Crystal	Symmetry	Case	Method	Strain normal to the (0001) plane [%]
AuBSe2	P3m1	-4.5% biaxial strain in the (0001) plane	PBE+D3(BJ)	1.173